Relaxed structures from a DFT study of interstitial Hf at the 90° Shockley partial in Si (Fd-3m)

They can include metastable forms and reference structures, such as a clean host or a free molecule. Learned potentials proposed many of the starting structures, and made any amorphous part.

The defect in the dipole's cell (HfSi576, charge +1, net moment 1 μB), relaxed in r2SCAN:
577
Lattice="18.8433 -18.9121 -0.0004 21.0148 18.9121 -0.0003 0 0 15.3992" pbc="T T T"
Si 16.451 -13.002 0.038
Si 23.088 -12.988 0.046
Si 18.673 -12.211 0.037
Si 25.259 -12.152 0.042
Si 11.927 -9.851 0.024
Si 18.635 -9.849 -0.001
Si 25.228 -9.817 -0.002
Si 7.478 -6.653 0.045
Si 9.709 -5.789 0.042
Si 31.799 -2.874 0.018
Si 32.929 6.659 0.022
Si 26.251 9.061 0.001
Si 28.49 9.862 0.024
Si 15.17 12.184 0.025
Si 21.763 12.208 0.029
Si 17.36 12.974 0.018
Si 23.977 12.997 0.041
Si 17.283 15.319 0.049
Si 21.017 -16.153 0.093
Si 16.602 -15.365 0.086
Si 9.702 -3.372 0.065
Si 5.08 -2.747 0.1
Si 38.097 -0.416 0.128
Si 35.383 2.769 0.066
Si 8.65 2.901 0.13
Si 4.349 3.572 0.098
Si 23.887 15.356 0.079
Si 19.458 16.132 0.069
Si 2.501 0.404 0.177
Si 35.877 0.369 0.176
Si 4.756 -0.391 0.252
Si 9.098 0.623 0.529
Hf 33.229 0.965 0.455
Si 11.365 0.631 1.427
Si 28.956 -0.465 1.72
Si 15.741 -0.397 1.701
Si 19.889 -3.551 1.845
Si 13.151 -3.476 1.826
Si 15.45 -2.743 1.827
Si 22.122 -2.741 1.846
Si 22.361 -0.387 1.804
Si 18.001 0.394 1.772
Si 24.6 0.415 1.784
Si 18.278 2.744 1.827
Si 11.777 2.914 1.788
Si 20.513 3.55 1.845
Si 13.991 3.599 1.81
Si 14.053 5.938 1.849
Si 15.27 -9.879 1.922
Si 21.952 -9.838 1.924
Si 28.525 -9.787 1.876
Si 17.508 -9.082 1.917
Si 24.149 -9.025 1.918
Si 30.745 -6.779 1.878
Si 17.547 -6.711 1.88
Si 24.173 -6.678 1.887
Si 13.086 -5.858 1.878
Si 19.781 -5.913 1.879
Si 26.381 -5.895 1.871
Si 32.907 -5.919 1.937
Si 26.463 -3.547 1.851
Si 28.688 -2.828 1.857
Si 24.94 2.756 1.856
Si 27.237 3.502 1.866
Si 34.043 5.816 1.945
Si 20.626 5.908 1.876
Si 27.317 5.876 1.898
Si 29.579 6.628 1.942
Si 16.257 6.707 1.869
Si 22.857 6.702 1.888
Si 9.69 6.808 1.867
Si 29.604 9.034 1.948
Si 16.281 9.052 1.903
Si 22.898 9.064 1.919
Si 11.911 9.816 1.876
Si 18.48 9.849 1.914
Si 25.129 9.85 1.931
Si 17.713 -16.157 2.027
Si 19.906 -15.348 2.011
Si 19.791 -12.993 1.968
Si 15.278 -12.269 1.955
Si 21.989 -12.194 1.964
Si 10.81 -9.03 1.95
Si 10.829 -6.624 1.955
Si 6.323 -5.885 1.975
Si 32.869 -3.561 1.982
Si 6.256 -3.513 2.012
Si 35.055 -2.799 1.977
Si 8.476 -2.648 2.025
Si 31.668 2.687 1.98
Si 5.446 2.771 2.033
Si 34.081 3.391 2.014
Si 7.573 3.667 2.042
Si 7.512 5.999 1.972
Si 18.451 12.201 1.95
Si 25.113 12.219 1.962
Si 20.649 12.993 1.959
Si 20.556 15.348 2.003
Si 22.751 16.146 2.012
Si 34.657 -0.493 2.077
Si 1.44 -0.406 2.097
Si 31.233 0.269 2.147
Si 39.049 0.401 2.1
Si 5.821 0.424 2.2
Si 8.098 -0.31 2.388
Si 12.378 -0.304 3.423
Si 27.847 0.34 3.636
Si 14.67 0.406 3.601
Si 12.03 -2.647 3.742
Si 19.062 -0.402 3.712
Si 25.614 -0.4 3.711
Si 21.308 0.41 3.736
Si 14.995 2.75 3.727
Si 10.776 3.764 3.738
Si 18.631 -9.853 3.847
Si 25.226 -9.82 3.846
Si 14.162 -9.064 3.843
Si 20.846 -9.056 3.842
Si 27.423 -9.044 3.803
Si 14.196 -6.679 3.805
Si 20.875 -6.698 3.808
Si 27.423 -6.724 3.794
Si 29.643 -6.051 3.791
Si 16.449 -5.911 3.8
Si 23.088 -5.894 3.806
Si 29.653 -3.746 3.781
Si 16.549 -3.546 3.759
Si 23.184 -3.54 3.775
Si 18.808 -2.756 3.767
Si 25.401 -2.751 3.767
Si 28.298 2.67 3.814
Si 21.591 2.76 3.772
Si 17.216 3.54 3.755
Si 23.849 3.556 3.785
Si 17.321 5.897 3.789
Si 23.959 5.917 3.813
Si 10.781 6.069 3.779
Si 13 6.744 3.779
Si 19.536 6.697 3.804
Si 26.211 6.687 3.828
Si 13.003 9.064 3.8
Si 19.573 9.054 3.836
Si 21.788 9.848 3.848
Si 15.194 9.854 3.823
Si 21.018 -16.153 3.943
Si 16.534 -15.366 3.919
Si 16.443 -13.008 3.885
Si 23.087 -12.989 3.894
Si 18.661 -12.213 3.882
Si 25.258 -12.154 3.89
Si 11.925 -9.87 3.866
Si 7.479 -6.655 3.894
Si 9.71 -5.789 3.891
Si 9.704 -3.373 3.914
Si 31.772 -2.852 3.944
Si 5.081 -2.748 3.949
Si 35.335 2.71 3.938
Si 4.349 3.571 3.947
Si 30.684 5.804 3.892
Si 32.929 6.631 3.884
Si 26.251 9.064 3.855
Si 28.491 9.859 3.875
Si 15.161 12.195 3.853
Si 21.763 12.207 3.881
Si 17.347 12.992 3.878
Si 23.977 12.996 3.891
Si 17.264 15.34 3.926
Si 23.887 15.355 3.93
Si 19.437 16.151 3.929
Si 37.933 -0.411 4
Si 2.506 0.404 4.025
Si 35.652 0.359 4.022
Si 8.651 2.901 3.979
Si 30.626 3.392 3.97
Si 4.759 -0.392 4.099
Si 31.185 -0.607 4.375
Si 9.1 0.623 4.378
Si 11.365 0.632 5.276
Si 28.988 -0.639 5.4
Si 15.74 -0.397 5.555
Si 17.999 0.394 5.631
Si 11.776 2.915 5.638
Si 28.521 -9.79 5.726
Si 30.737 -6.782 5.724
Si 17.557 -6.696 5.731
Si 24.154 -6.701 5.734
Si 13.087 -5.86 5.726
Si 19.789 -5.904 5.73
Si 26.358 -5.936 5.717
Si 26.408 -3.604 5.695
Si 13.152 -3.477 5.675
Si 19.895 -3.545 5.698
Si 28.617 -2.926 5.681
Si 15.451 -2.744 5.678
Si 22.129 -2.739 5.701
Si 22.37 -0.386 5.666
Si 24.611 0.415 5.657
Si 18.278 2.744 5.679
Si 24.933 2.759 5.716
Si 20.512 3.55 5.701
Si 27.223 3.508 5.742
Si 13.99 3.6 5.66
Si 14.052 5.939 5.7
Si 20.625 5.908 5.728
Si 16.255 6.71 5.714
Si 22.857 6.702 5.742
Si 9.688 6.805 5.716
Si 16.279 9.056 5.743
Si 11.905 9.814 5.724
Si 17.692 -16.152 5.849
Si 13.089 -13.024 5.813
Si 19.784 -12.998 5.812
Si 15.315 -12.214 5.804
Si 21.982 -12.201 5.811
Si 15.293 -9.844 5.773
Si 21.942 -9.848 5.772
Si 17.524 -9.059 5.767
Si 10.814 -9.036 5.797
Si 24.138 -9.042 5.767
Si 10.831 -6.627 5.801
Si 32.915 -5.971 5.792
Si 6.324 -5.885 5.824
Si 32.863 -3.637 5.845
Si 34.174 3.519 5.847
Si 27.315 5.88 5.757
Si 7.51 5.998 5.821
Si 29.575 6.639 5.81
Si 29.604 9.04 5.803
Si 22.898 9.064 5.77
Si 18.479 9.85 5.762
Si 25.129 9.85 5.784
Si 18.449 12.201 5.797
Si 25.113 12.219 5.812
Si 20.646 12.998 5.806
Si 20.554 15.353 5.846
Si 19.89 -15.352 5.852
Si 6.257 -3.513 5.861
Si 34.998 -2.767 5.853
Si 8.477 -2.648 5.874
Si 1.426 -0.403 5.93
Si 39.031 0.404 5.904
Si 31.95 2.666 5.863
Si 5.447 2.771 5.882
Si 7.573 3.666 5.891
Si 22.748 16.15 5.857
Si 34.608 -0.425 5.99
Si 5.825 0.425 6.047
Si 8.1 -0.31 6.236
Si 32.325 0.333 6.153
Si 12.375 -0.304 7.273
Si 28.042 0.308 7.405
Si 25.746 -0.396 7.526
Si 14.666 0.406 7.453
Si 27.423 -6.725 7.645
Si 29.644 -6.051 7.642
Si 29.648 -3.747 7.621
Si 16.553 -3.54 7.611
Si 23.2 -3.53 7.628
Si 18.813 -2.752 7.62
Si 25.421 -2.74 7.616
Si 12.031 -2.648 7.591
Si 19.072 -0.4 7.569
Si 21.324 0.408 7.598
Si 28.384 2.658 7.628
Si 14.993 2.751 7.578
Si 21.593 2.759 7.628
Si 17.213 3.542 7.603
Si 23.85 3.553 7.646
Si 10.775 3.764 7.589
Si 17.318 5.9 7.636
Si 10.779 6.069 7.63
Si 12.997 6.747 7.63
Si 16.461 -12.989 7.733
Si 23.085 -12.99 7.742
Si 18.675 -12.201 7.732
Si 25.257 -12.154 7.74
Si 11.931 -9.85 7.722
Si 18.64 -9.841 7.697
Si 25.226 -9.821 7.696
Si 14.17 -9.05 7.693
Si 20.855 -9.048 7.693
Si 27.422 -9.045 7.655
Si 7.479 -6.651 7.744
Si 14.2 -6.669 7.657
Si 20.885 -6.69 7.659
Si 16.454 -5.904 7.651
Si 23.099 -5.886 7.657
Si 9.711 -5.791 7.739
Si 30.713 5.805 7.733
Si 23.959 5.914 7.667
Si 19.534 6.698 7.653
Si 26.212 6.684 7.685
Si 32.947 6.665 7.732
Si 13 9.068 7.651
Si 19.572 9.055 7.683
Si 26.252 9.063 7.708
Si 15.2 9.836 7.675
Si 21.786 9.85 7.696
Si 28.491 9.865 7.727
Si 15.175 12.168 7.706
Si 21.762 12.209 7.726
Si 17.35 12.996 7.723
Si 23.976 12.999 7.739
Si 21.013 -16.152 7.784
Si 16.562 -15.348 7.767
Si 9.704 -3.374 7.763
Si 31.782 -2.884 7.782
Si 5.081 -2.745 7.795
Si 37.976 -0.398 7.831
Si 35.368 2.755 7.775
Si 8.65 2.902 7.829
Si 30.716 3.392 7.751
Si 4.345 3.57 7.793
Si 17.263 15.347 7.763
Si 23.887 15.358 7.775
Si 19.438 16.156 7.771
Si 4.757 -0.39 7.941
Si 2.503 0.405 7.858
Si 35.726 0.403 7.866
Si 31.343 -0.604 8.152
Si 9.099 0.624 8.227
Si 11.363 0.632 9.126
Si 29.125 -0.599 9.258
Si 15.739 -0.396 9.405
Si 26.446 -3.57 9.546
Si 13.152 -3.474 9.526
Si 19.905 -3.539 9.549
Si 28.667 -2.885 9.53
Si 15.451 -2.742 9.529
Si 22.434 -0.386 9.508
Si 17.996 0.397 9.48
Si 24.711 0.4 9.49
Si 18.274 2.747 9.529
Si 11.776 2.914 9.488
Si 13.989 3.601 9.51
Si 20.508 3.551 9.549
Si 14.05 5.94 9.55
Si 15.3 -9.834 9.622
Si 21.952 -9.838 9.623
Si 28.52 -9.79 9.578
Si 17.532 -9.051 9.617
Si 10.815 -9.023 9.648
Si 24.148 -9.03 9.618
Si 30.737 -6.776 9.579
Si 17.564 -6.689 9.581
Si 24.171 -6.685 9.585
Si 32.927 -5.992 9.637
Si 13.088 -5.855 9.578
Si 19.797 -5.898 9.58
Si 26.376 -5.91 9.568
Si 22.143 -2.733 9.552
Si 24.971 2.749 9.555
Si 27.273 3.475 9.566
Si 20.623 5.909 9.576
Si 27.335 5.86 9.598
Si 29.588 6.643 9.642
Si 16.256 6.705 9.566
Si 22.853 6.705 9.59
Si 9.687 6.805 9.568
Si 16.282 9.048 9.597
Si 29.608 9.045 9.649
Si 22.896 9.066 9.618
Si 11.903 9.818 9.577
Si 18.48 9.849 9.611
Si 25.126 9.854 9.631
Si 18.452 12.202 9.641
Si 17.711 -16.141 9.695
Si 19.905 -15.344 9.703
Si 13.102 -13.007 9.659
Si 19.795 -12.989 9.662
Si 15.327 -12.203 9.652
Si 21.991 -12.193 9.662
Si 10.831 -6.619 9.654
Si 6.322 -5.879 9.671
Si 32.883 -3.666 9.673
Si 6.256 -3.509 9.708
Si 35.011 -2.765 9.691
Si 8.477 -2.648 9.723
Si 39.065 0.415 9.738
Si 31.974 2.67 9.687
Si 5.442 2.771 9.73
Si 34.191 3.536 9.686
Si 7.57 3.666 9.741
Si 7.509 5.998 9.672
Si 25.112 12.223 9.659
Si 20.649 12.998 9.654
Si 20.558 15.352 9.686
Si 22.752 16.151 9.704
Si 1.447 -0.4 9.773
Si 34.7 -0.41 9.817
Si 32.448 0.339 9.934
Si 5.821 0.425 9.892
Si 8.098 -0.31 10.084
Si 12.373 -0.303 11.123
Si 28.17 0.28 11.348
Si 14.663 0.407 11.301
Si 12.029 -2.646 11.442
Si 19.084 -0.399 11.407
Si 25.818 -0.386 11.4
Si 21.342 0.407 11.425
Si 14.992 2.751 11.428
Si 10.773 3.763 11.439
Si 18.646 -9.835 11.547
Si 25.229 -9.815 11.548
Si 14.174 -9.046 11.544
Si 20.861 -9.042 11.543
Si 27.425 -9.036 11.506
Si 14.202 -6.666 11.508
Si 20.892 -6.684 11.509
Si 27.429 -6.714 11.498
Si 29.646 -6.029 11.498
Si 16.456 -5.901 11.501
Si 23.108 -5.878 11.507
Si 29.661 -3.72 11.485
Si 16.555 -3.538 11.46
Si 23.219 -3.522 11.478
Si 18.816 -2.75 11.467
Si 25.444 -2.724 11.469
Si 28.4 2.649 11.487
Si 21.6 2.759 11.467
Si 17.212 3.543 11.456
Si 23.858 3.55 11.475
Si 17.318 5.9 11.491
Si 23.962 5.913 11.507
Si 10.779 6.068 11.48
Si 12.996 6.747 11.48
Si 19.534 6.698 11.503
Si 26.214 6.684 11.516
Si 13 9.069 11.502
Si 19.573 9.053 11.531
Si 26.252 9.063 11.549
Si 15.202 9.83 11.527
Si 21.786 9.85 11.546
Si 21.017 -16.15 11.637
Si 16.579 -15.336 11.614
Si 16.47 -12.979 11.581
Si 23.088 -12.986 11.594
Si 18.684 -12.194 11.582
Si 25.26 -12.15 11.592
Si 11.934 -9.842 11.572
Si 7.476 -6.645 11.591
Si 9.709 -5.787 11.591
Si 9.702 -3.371 11.614
Si 31.819 -2.91 11.604
Si 5.083 -2.746 11.646
Si 35.388 2.769 11.612
Si 30.717 3.412 11.557
Si 4.348 3.573 11.647
Si 30.718 5.822 11.57
Si 32.953 6.673 11.575
Si 28.487 9.872 11.568
Si 15.18 12.161 11.558
Si 21.764 12.208 11.575
Si 17.355 12.989 11.57
Si 23.978 12.999 11.589
Si 17.274 15.341 11.599
Si 23.889 15.357 11.623
Si 19.448 16.152 11.615
Si 38.029 -0.398 11.666
Si 2.514 0.408 11.707
Si 35.806 0.429 11.689
Si 8.648 2.901 11.679
Si 31.365 -0.625 11.803
Si 4.763 -0.39 11.793
Si 9.094 0.623 12.079
Si 11.36 0.631 12.977
Si 15.741 -0.396 13.249
Si 29.216 -0.573 13.326
Si 22.42 -0.385 13.347
Si 18 0.396 13.319
Si 24.685 0.406 13.319
Si 11.774 2.914 13.338
Si 28.522 -9.787 13.427
Si 30.737 -6.767 13.432
Si 17.564 -6.69 13.431
Si 24.175 -6.678 13.437
Si 13.087 -5.856 13.428
Si 19.797 -5.898 13.429
Si 26.382 -5.896 13.422
Si 26.459 -3.551 13.403
Si 13.151 -3.474 13.376
Si 19.906 -3.539 13.395
Si 28.686 -2.864 13.413
Si 15.45 -2.743 13.377
Si 22.144 -2.733 13.397
Si 32.59 0.371 13.428
Si 18.279 2.745 13.376
Si 24.955 2.754 13.396
Si 27.245 3.497 13.391
Si 13.988 3.6 13.36
Si 20.514 3.55 13.393
Si 14.051 5.939 13.399
Si 20.625 5.909 13.424
Si 27.322 5.875 13.436
Si 16.255 6.709 13.421
Si 22.857 6.702 13.436
Si 9.688 6.808 13.417
Si 11.904 9.825 13.427
Si 17.713 -16.149 13.541
Si 13.102 -12.988 13.51
Si 19.793 -12.989 13.515
Si 15.333 -12.204 13.502
Si 21.991 -12.191 13.514
Si 15.301 -9.834 13.474
Si 21.953 -9.836 13.474
Si 17.532 -9.052 13.467
Si 10.812 -9.026 13.498
Si 24.15 -9.024 13.469
Si 10.83 -6.62 13.505
Si 32.931 -5.994 13.487
Si 6.323 -5.883 13.524
Si 32.888 -3.669 13.519
Si 35.028 -2.792 13.537
Si 31.978 2.717 13.484
Si 34.201 3.554 13.518
Si 7.511 5.999 13.522
Si 29.572 6.66 13.47
Si 16.28 9.054 13.455
Si 22.898 9.064 13.467
Si 29.601 9.055 13.49
Si 18.482 9.844 13.46
Si 25.128 9.85 13.479
Si 18.456 12.194 13.488
Si 25.112 12.22 13.51
Si 20.652 12.993 13.504
Si 20.564 15.348 13.532
Si 19.908 -15.344 13.559
Si 6.255 -3.512 13.561
Si 8.474 -2.648 13.575
Si 1.466 -0.403 13.627
Si 34.818 -0.434 13.627
Si 39.09 0.415 13.582
Si 5.445 2.771 13.582
Si 7.572 3.667 13.592
Si 22.757 16.148 13.554
Si 5.817 0.425 13.749
Si 8.095 -0.31 13.938
Si 12.376 -0.304 14.971
Si 14.668 0.406 15.149
Si 31.165 -0.625 15.174
Si 27.968 0.333 15.157
Si 27.424 -6.717 15.348
Si 16.451 -5.907 15.35
Si 29.661 -3.736 15.349
Si 16.551 -3.543 15.308
Si 23.204 -3.53 15.33
Si 18.811 -2.753 15.313
Si 25.425 -2.73 15.323
Si 12.029 -2.647 15.292
Si 19.072 -0.401 15.251
Si 25.694 -0.382 15.269
Si 21.323 0.408 15.265
Si 28.325 2.675 15.321
Si 14.995 2.75 15.276
Si 21.596 2.759 15.317
Si 17.215 3.541 15.303
Si 23.855 3.552 15.325
Si 10.775 3.764 15.289
Si 17.321 5.898 15.34
Si 10.781 6.069 15.329
Si 12.999 6.746 15.328
Si 13.003 9.068 15.349
Si 14.166 -9.056 15.394
Si 20.852 -9.051 15.394
Si 27.424 -9.039 15.356
Si 14.198 -6.672 15.358
Si 20.883 -6.693 15.359
Si 29.642 -6.042 15.359
Si 23.098 -5.884 15.357
Si 30.644 3.428 15.371
Si 30.688 5.838 15.391
Si 23.961 5.913 15.358
Si 19.536 6.698 15.353
Si 26.214 6.683 15.369
Si 19.573 9.055 15.385
Si 15.198 9.846 15.385
Si 21.787 9.849 15.396
